Computed values

A Se atom (in HSe; bonded to H, and to 3 Ru of the surface) of reacted H2Se (split into HSe (on Ru) and H (on Ru)) on Ru(0001) with one hcp-bound O atom per four top-layer Ru atoms (2×2 periodicity) (coverage 0.99 per nm²) was studied in RPBE ΔSCF on r2SCAN+rVV10 geometries (remark: its lab check passed, but had no case like this; its calibration, in a metal, may not carry over; other products may be lower), where its core-level Se 3d5/2 binding energy (from the Fermi level, calibrated to one measured line) equals 54.54 eV. A Se atom (bonded to 3 Ir of the surface) of reacted H2Se (split into Se (on Ir) and 2 × H (on Ir)) on pristine Ir(111) (coverage 0.98 per nm²) was studied in PBEsol ΔSCF on r2SCAN+rVV10 geometries (remark: its lab check passed, but had no case like this; its calibration, in a metal, may not carry over; other products may be lower), where its core-level Se 3d5/2 binding energy (from the Fermi level, calibrated to one measured line) equals 54.31 eV.